amorphous InGaZnO4 with 6.9×10¹⁴ OH/cm², HfCl4 adsorbed on a full inhibitor layer of aniline (bound by aniline + OH* → C6H6N* + H2O; 4.3 per nm²), simulation cell cross-section 1.16 nm² by transition-state theory on r2SCAN+rVV10 (remark: not checked against measurements; one patch of a glass that a learned potential made; the slab has a lower form; with estimated vibrations) => Arrhenius parameter Ea of molecular desorption at 250 °C 0.45 eV, log10 of the pre-exponential factor for molecular desorption in s⁻¹ at 250 °C 16.5, common logarithm of k_des in s⁻¹ for the molecularly adsorbed species leaving intact at 150 °C 11.1, common logarithm of k_des in s⁻¹ for the molecularly adsorbed species leaving intact at 250 °C 12.1, common logarithm of k_des in s⁻¹ for the molecularly adsorbed species leaving intact at 350 °C 12.8